Calculations on the aqueous conversion of [Zn(NO2)(H2O)4]⁺ (distorted octahedral, singlet, ligand bound by 2 O) to [Zn(NO2)(H2O)3]⁺ (trigonal bipyramidal, singlet, ligand bound by 2 O) (balanced by liquid water; ligand, in any protonation state: nitrite) with r2SCAN-D4/SMD//B3LYP-D4 with no outer waters (remark: not checked against measurements) yield a Gibbs energy change under standard-state conditions at 25 °C of 14.1 kJ mol⁻¹.